Simulation summary

CuZn₂GaTe₄ (space group I4̄2m); HSE06 hybrid DFT; calculated widest gap near the Fermi level 1.732 eV; calculated gap between filled and empty levels 1.732 eV